Ni4AgAl5 [P4/mmm], neutral Ni-on-Ag antisite, 40-atom cell, from the pure elements by SevenNet-l3i5 (machine-learned potential) → E_f -0.39 eV
Ga2SeS [P2/m] by HSE06+D3(BJ) → calculated bandgap energy 2.06 eV
SiO2 [I-42d], Fe incorporated on the Si sublattice, 12.5% Fe-doped by r²SCAN+SOC → total magnetization of the cell 3.998 Bohr magnetons, maximum local spin moment 3.266 Bohr magnetons, max. abs. orbital moment on a single atom 0.013 Bohr magnetons
InAg2AuCa4 [R-3m], La incorporated on the Ca sublattice (14-fold site), 1 in every 16 substituted by HSE06 → density of electronic states g(E) within roughly 0.4 eV on either side of the Fermi level 0.465 states/eV per atom
Hf2SiGeO8 [I-4m2] by HSE06 → calculated bandgap energy 6.97 eV
NiY2BaO5 (1 0 0) surface [Immm], t_film = 7.5 Å by r²SCAN+rVV10 (remark: not the ground state) → total magnetic moment per atom 0.22 μB per atom
Co2IrTa2 [P4/mbm] by PET-OMat-S (machine-learned potential) → K0 250 GPa
NbS [P3m1], Mo substituting for Nb, 1 in 18 by HSE06 → density of electronic states g(E) within roughly 0.4 eV on either side of the Fermi level 0.482 states/eV per atom
VTl2ClF5 [I4mm] by HSE06 → maximum local spin moment 1.024 Bohr magnetons
LuCoH3 [Cmcm] by BEEF-vdW (remark: doubtful: it includes the strain energy of another functional's geometry) → formation energy -0.36 eV per atom
RuTaO4 [I41md] by HSE06 → total magnetic moment per atom 0.17 μB per atom
Sn2Si3Ge2C [Pm] by PET-OMat-S (machine-learned potential) → volume 21.7 A^3/atom
Al2RuMo5 [P-4m2] by PBEsol → density of electronic states g(E) within roughly 0.4 eV on either side of the Fermi level 0.568 states/eV per atom
MoZrSi (1 0 0) surface [Pnma], t_film = 3.5 Å by HSE06 (remark: doubtful: it includes the strain energy of another functional's geometry) → E_surf 2.82 J m⁻²
Sr2PdIn2Sn4 [I4/mmm], (101) surface, 5.7 Å film by vdW-DF-C09 → E_vac − EF 2.89 eV
IrRh2 [I41/amd], (001) surface, 22.8 Å film by r²SCAN+SOC → density of electronic states g(E) within roughly 0.2 eV on either side of the Fermi level 1.267 states/eV per atom